{"compound": "InMg₂NaSe₄(100) slab", "space_group": "I-42m, no. 121", "system": "12.5 Å thick film", "method": "BEEF-vdW", "remark": "doubtful: it includes the strain energy of another functional's geometry", "surface energy per unit area [J m-2]": 0.62}